{"compound": "ScAl3N4", "space_group": "Amm2", "system": "+1% biaxial strain in the (010) plane", "method": "WC", "calculated band gap Eg [eV]": 2.77}
{"compound": "W2TiMoS8", "space_group": "P3m1", "method": "TASK", "calculated band gap Eg [eV]": 0.00}
{"compound": "Ru3Ge2", "space_group": "P-3m1", "method": "HSE06 hybrid DFT", "calculated band gap Eg [eV]": 0.00}
{"compound": "GaYCO", "space_group": "R3̄m", "method": "r2SCAN meta-GGA", "calculated band gap Eg [eV]": 1.15}
{"compound": "Ga₃InNAs₃", "space_group": "Pm", "method": "HSEsol", "calculated band gap Eg [eV]": 0.00}
{"compound": "ZnAuHf₄N₂", "space_group": "P6̄m2", "method": "HISS+SOC", "calculated band gap Eg [eV]": 0.00}
{"compound": "Al₅In₂P₃As₄", "space_group": "R3m", "method": "HSE06 hybrid DFT", "calculated band gap Eg [eV]": 1.99}
{"compound": "Zn₂NaRbAs₂", "space_group": "P4mm", "method": "PBE0-1/3", "calculated band gap Eg [eV]": 1.82}
{"compound": "Cd₂Mg₂SSe₃", "space_group": "P3m1", "system": "-1% isotropic strain within the (112̄0) plane", "method": "DD-r²SCANH", "calculated band gap Eg [eV]": 2.94}
{"compound": "TiHfN₂S", "space_group": "I4mm", "system": "-1% isotropic strain within the (001) plane", "method": "AM05", "calculated band gap Eg [eV]": 0.66}
{"compound": "VO₂ (vanadium(IV) oxide)", "space_group": "P6₃mc", "method": "HSE06+D3(BJ)", "remark": "doubtful", "calculated band gap Eg [eV]": 1.12, "observed": "VO2 (P21/c): band gap = 0.6 eV"}
{"compound": "Mg3N2", "space_group": "P63/mmc", "system": "+3% biaxial strain in the (0001) plane", "method": "mBJ", "calculated band gap Eg [eV]": 2.47, "observed": "unstrained Mg3N2 (anti-bixbyite, Ia-3): band gap = 2.8 eV"}
{"compound": "InAlAsBi", "space_group": "P4̄m2", "method": "M08-HX", "calculated band gap Eg [eV]": 1.99}
{"compound": "Zn₃N₂ (trizinc dinitride)", "space_group": "P3̄m1", "method": "DFT (PBEsol)", "calculated band gap Eg [eV]": 0.00, "observed": "Zn3N2 (anti-bixbyite, Ia-3): optical gap = 1.49 eV (direct; sputtered polycrystalline film with about 5 at.% oxygen, Tauc plot)"}
{"compound": "CuPt-ordered AlGaAs₂", "space_group": "R3m", "system": "+1.5% isotropic strain within the (0001) plane", "method": "r2SCAN meta-GGA", "calculated band gap Eg [eV]": 1.00}
{"compound": "SrMgS2O8", "space_group": "P-3m1", "method": "DFT (PBEsol)", "calculated band gap Eg [eV]": 5.75}